First-principles data

- RbCu2(SO4)2(OH)·H2O [Cm]: r2SCAN+U mean combined spin moment of each Cu atom and the polarization it induces 1 μ_B
- Y2CoRuAl [Imm2]: DFT-r2SCAN computed band gap 0.00 eV
- monoclinic yttrium tin silicide (Y3Sn2Si2) [C2/m]: DFT-r2SCAN maximum ρλ over the transport axes 27.8 ×10⁻¹⁶ Ω m²
- Fe2Co13 [P-1]: DFT-r2SCAN Fe 3d partial density of states at the Fermi level per eV per Fe atom 0.52, Co 3d partial density of states at the Fermi level per eV per Co atom 0.58
- rhombohedral Y8CN3S4 [R-3m]: DFT-r2SCAN maximum ρλ over the transport axes 24.4 ×10⁻¹⁶ Ω m²
- monoclinic strontium silver vanadium oxide (SrAgVO4) [P21/m]: DFT-r2SCAN hole band mass in a direction inclined at 2° to [001] 1.9 mₑ, hole effective mass along the b axis 3.4 mₑ, mh at 2° to the (100) plane normal 21 mₑ
- triclinic Ba8Ga10O41B12 [P-1]: DFT-r2SCAN r2SCAN-calculated gap in the absence of spin-orbit effects 4.34 eV
- monoclinic thallium promethium holmium selenide (Tl3PmHo2Se6) [C2/m]: r2SCAN+rVV10 (remark: 4f levels left out) ΔE_hull 2 meV/atom, volumetric mass density 7.52 g/cm^3, ΔHf (incl. SOC) -1.565 eV per atom
- monoclinic copper cadmium chloride (CuCd2Cl6) [C2/m]: r2SCAN+rVV10 electron band mass 2.30 mₑ
- FeNi3Pd [P-1]: DFT-r2SCAN maximum ρλ over the transport axes 12.2 ×10⁻¹⁶ Ω m², spin polarisation of the current 75 %
- monoclinic Ag2Zn2Al intermetallic [C2/c]: DFT-r2SCAN aluminum electric field gradient (Vzz) -0.72 ×10²¹ V/m², η of the EFG at Al 0.98, magnitude of CQ(Al) 2.55 MHz, maximum aluminum nuclear quadrupole resonance (NQR) frequency 0.679 MHz
- monoclinic rubidium silver manganese chloride (RbAgMnCl4) [P21/m]: r2SCAN+U+rVV10 hole effective mass along the b axis 1.0 mₑ